Calculated properties

DFT (r2SCAN) gives the recoil ejection of Br from the surface of pristine Ge(100) in the p(2×2) buckled-dimer reconstruction after an uptake of 4.7 HBr nm⁻² (kick along the outward normal to the Br atom, which has 1 Br-Ge bond to the surface and is outermost, 1.28 nm² cell at 0 K) (remark: Bader's method divides the host's own bonds unreliably) an avg. Bader charge (bonded Ge neighbors, pre-kick) of 0.65 e.